A (11-20) slab of CdZnTe2 (P3m1, #156) (film thickness 6.6 Å) was studied in PBE0@PBE, where its electron affinity equals 2.95 eV.
Within LDA, a (001) slab of niobium monohydride (NbH) (I4/mmm, #139) (film thickness 11.8 Å) is found to have a work function of 3.44 eV.
Within PET-OMat-S+D3(BJ) (machine-learned potential), a two-dimensional crystal of Bi2SSeTe (R3m, #160) (1-layer) is found to have an energy of formation of -0.32 eV/atom.
ZrTi5N6 (C2/m, #12) was studied in PBEsol, where its volume equals 9.8 Å³/atom.
Within PBE0, gold on the lead site (AuPb) in lead selenite (PbSeO3) (P21/m, #11) (on 1 of 6 sublattice sites) is found to have a calculated gap between filled and empty levels of 2.337 eV, a net spin moment of the cell of 1 μB and a largest spin moment on one atom of 0.529 μB.
Within r²SCAN, the (110) surface of LiRuGa2 (Fm-3m) (10.7 Å film) is found to have a work function of 4.27 eV.
A sheet of HfPtS2Se2 (Pm) (2 layers) was studied in PET-MAD-S 1.6+D3(BJ) (machine-learned potential), where its cleavage energy equals 0.39 J/m2.
Within PBEsol, tungsten on the molybdenum site (WMo) (site 3 of 3) in TiMoN2 (C2/m, #12) (on 1 of 8 sublattice sites) is found to have a substitution energy of 0.29 eV.
A (010) slab of lanthanum yttrium oxide (LaYO3) (P21/m, #11) (film thickness 3.8 Å) was studied in PBE, where its electron affinity equals 1.52 eV.
PtSn3P2 (P1, #1) was studied in r²SCAN, where its lattice constant a equals 5.433 Å, its lattice constant b equals 6.068 Å and its lattice constant c equals 8.887 Å.
A (110) slab of CdZnSb4 (F222, #22) (film thickness 6.9 Å) was studied in PBE, where its electron affinity equals 4.35 eV.
ScAlBr2Cl4 (P-1, #2) was studied in PBE, where its mean distance from Br to its 2 nearest neighbours equals 2.586 Å.
Sr2Ni2SiGe (Pmm2, #25) was studied in PET-OMat-S (machine-learned potential), where its shear modulus (Hill average) equals 25.86 GPa and its Young's modulus (Hill average) equals 68.13 GPa.
Within PBEsol, Cs3Sb2Br9 (P-3m1) is found to have an energy of formation of -1.34 eV/atom.
Within LDA, a (10-10) slab of samarium monotelluride (SmTe) (P63/mmc, #194) (film thickness 7.6 Å) is found to have a mean distance to the nearest neighbour of 3.109 Å, a distance between the film's outermost nuclei of 6.169 Å and a shortest distance between two atoms of 3.093 Å.
Within MS2, SnPtS4 (C2/m, #12) is found to have a calculated band gap of 1.03 eV.
Within PBE, a (11-20) slab of w-boron nitride (P63mc, #186) (film thickness 5.1 Å) is found to have an ionization energy of 6.56 eV.
Within PBE, a (110) slab of ScTaGe4 (F222, #22) (film thickness 6.7 Å) is found to have a calculated band gap of 0.00 eV.
Within SevenNet-0 (machine-learned potential), FePt2Hg (P4/mmm, #123) is found to have a shear modulus (Hill average) of 13.40 GPa, a Young's modulus (Hill average) of 38.88 GPa, an elastic constant C11 of 204.7 GPa, an elastic constant C12 of 139.3 GPa, an elastic constant C13 of 116.9 GPa and an elastic constant C33 of 121.3 GPa.
Li3AgPd2H4 (Amm2, #38) was studied in r²SCAN (remark: doubtful), where its lattice constant a equals 4.406 Å.
Mg2Be4P3N (Cm) was studied in PBEsol, where its energy of formation equals -0.51 eV/atom.
Within PBEsol, Sn2CGe (P3m1, #156) is found to have a density of states within about 0.2 eV of the Fermi level of 0.235 states/eV per atom and a mean Fermi velocity of 3.916 10⁵ m/s.
Within HSEsol, CaCdBr4 (C2/m, #12) is found to have a calculated band gap of 4.14 eV.
Within PBE, a (10-10) slab of wurtzite silicon carbide (H-passivated thin film, t = 13.3 Å) is found to have an electron affinity of 2.39 eV.